First-principles data

YIr$_{3}$ (space group R-3m, #166), r2SCAN-optimized geometry / HSE06 / product ρλ of resistivity and mean free path (constant mean free path, along a): 16.2 ×10⁻¹⁶ Ω m² / product ρλ of resistivity and mean free path (constant mean free path, along c): 14.0 ×10⁻¹⁶ Ω m² / product ρλ of resistivity and mean free path (constant mean free path, from the conductivity's mean over directions): 15.4 ×10⁻¹⁶ Ω m²
ZrNiGa (space group P-62m) / r2SCAN (remark: not checked against measurements; the phonons aren't converged; the lattice has imaginary phonons at 295 K in one or more functionals) / product ρλ of resistivity and mean free path (constant mean free path, along a): 223 ×10⁻¹⁶ Ω m² / product ρλ of resistivity and mean free path (constant mean free path, along c): 9.07 ×10⁻¹⁶ Ω m² / product ρλ of resistivity and mean free path (constant mean free path, averaged over directions): 25.2 ×10⁻¹⁶ Ω m²
MgIr2 (space group P63/mmc), r2SCAN structure / HSE06 / product ρλ of resistivity and mean free path (constant mean free path, along a): 9.83 ×10⁻¹⁶ Ω m² / product ρλ of resistivity and mean free path (constant mean free path, along c): 12.6 ×10⁻¹⁶ Ω m² / product ρλ of resistivity and mean free path (constant mean free path, from the conductivity's mean over directions): 10.6 ×10⁻¹⁶ Ω m²
ZrCo$_{2}$Si$_{2}$ (space group I4/mmm, #139), r2SCAN-optimized geometry / HSE06 / product ρλ of resistivity and mean free path (constant mean free path, along a): 18.2 ×10⁻¹⁶ Ω m² / product ρλ of resistivity and mean free path (constant mean free path, along c): 9.30 ×10⁻¹⁶ Ω m² / product ρλ of resistivity and mean free path (constant mean free path, from the conductivity's mean over directions): 13.8 ×10⁻¹⁶ Ω m²
ZrIr$_{3}$B$_{4}$ (space group P6$_{3}$/m, #176), r2SCAN-optimized geometry / r2SCAN / product ρλ of resistivity and mean free path (constant mean free path, along a): 28.4 ×10⁻¹⁶ Ω m² / product ρλ of resistivity and mean free path (constant mean free path, along c): 11.5 ×10⁻¹⁶ Ω m² / product ρλ of resistivity and mean free path (constant mean free path, from the conductivity's mean over directions): 19.0 ×10⁻¹⁶ Ω m²
cubic lanthanum dihydride, r2SCAN-optimized geometry / r2SCAN / product ρλ of resistivity and mean free path (constant mean free path): 17.4 ×10⁻¹⁶ Ω m²
Zr$_{5}$Sb$_{4}$ (space group P6$_{3}$/mcm, #193), r2SCAN-optimized geometry / HSE06 / product ρλ of resistivity and mean free path (constant mean free path, along a): 26.9 ×10⁻¹⁶ Ω m² / product ρλ of resistivity and mean free path (constant mean free path, along c): 12.6 ×10⁻¹⁶ Ω m² / product ρλ of resistivity and mean free path (constant mean free path, from the conductivity's mean over directions): 19.5 ×10⁻¹⁶ Ω m²
LuPd$_{2}$Si (space group Pnma, #62), DFT structure at the r2SCAN level, a axis longest and c shortest / r2SCAN / product ρλ of resistivity and mean free path (constant mean free path, along a): 35.3 ×10⁻¹⁶ Ω m² / product ρλ of resistivity and mean free path (constant mean free path, along b): 18.7 ×10⁻¹⁶ Ω m² / product ρλ of resistivity and mean free path (constant mean free path, along c): 43.8 ×10⁻¹⁶ Ω m² / product ρλ of resistivity and mean free path (constant mean free path, from the conductivity's mean over directions): 28.7 ×10⁻¹⁶ Ω m²